{"compound": "Ir electrode on −2%-strained, BO2-terminated BaZrO3 surface-modified with Sr and Ti", "method": "PBE", "dead-layer EOT [Å of SiO₂]": 0.306, "work of separation [J m⁻²]": 2.72}
{"compound": "Au on AO-ended BaZrO3 at +0% strain, with Ti in its skin", "method": "PBEsol", "dead-layer EOT [Å of SiO₂]": -0.925, "capacitor equivalent oxide thickness t_eq [angstrom]": 0.841, "electron Schottky barrier [eV]": 2.14}